Crystal & Method & Remark & Result \\
\hline
I41/amd GdVO4(110) on P41212 SiO2(001) & r2SCAN+rVV10 with HSE06 band edges & 4f levels left out & ΔE$_v$ (GdVO$_4$ relative to SiO$_2$) -0.19 eV; ΔE$_c$ (GdVO$_4$ relative to SiO$_2$) -3.28 eV \\
ScGa$_2$ contact to ZnTe(001) & DFT (r2SCAN) & - & interfacial energy 0.07 J/m^2 \\